DFT results

Calculations on rhodium at the Σ13 (510)[001] symmetric tilt boundary of body-centered cubic Mo (substituting for Mo 1.3 Å from the boundary plane, one solute atom per 0.76 nm²) with DFT (r2SCAN) (remark: this method missed its lab check) yield a segregation energy relative to a substitutional site in bulk Mo (negative = favorable segregation) of -1.03 eV.